Q: What does HSE12s give for Co-site Mn in CoPt₃ in No. 187 (sublattice concentration 1/9) (remark: doubtful)?
A: The net spin moment of the cell is 28.3 μB.

Task: estimate the r2SCAN result for the neutral F self-interstitial in CsScHgF₆ in No. 149 (supercell of 27 atoms).
Answer: net spin moment of the cell 1 μB and largest spin moment on one atom 0.308 μB

Q: What does PBEsol give for O-site Cl (site 1 of 3) in a sheet of SnI₂O₆F₂ (sublattice concentration 1/18)?
A: The net spin moment of the cell is 1 μB and the largest spin moment on one atom is 0.149 μB.

Task: estimate the r2SCAN+rVV10 result for Ge-site Mo in half-Heusler TiPtGe (sublattice concentration 1/8).
Answer: net spin moment of the cell 2 μB and largest spin moment on one atom 1.155 μB

Task: estimate the LDA result for Zr-site Bi in baddeleyite (ZrO₂) (sublattice concentration 1/16).
Answer: net spin moment of the cell 0.991 μB and largest spin moment on one atom 0.178 μB

Task: estimate the DD-RSH-CAM result for P-site Si in tetragonal H₆PNO₄ (sublattice concentration 1/4).
Answer: net spin moment of the cell 1 μB

Q: What does r2SCAN give for Mg-site Ti in NaCl-type MgSe (sublattice concentration 1/16)?
A: The net spin moment of the cell is 1.999 μB and the largest spin moment on one atom is 1.563 μB.

Task: estimate the SCAN+rVV10 result for a neutral missing U atom in K₂UO₄ in No. 139 (supercell of 35 atoms).
Answer: net spin moment of the cell 5.999 μB and largest spin moment on one atom 0.843 μB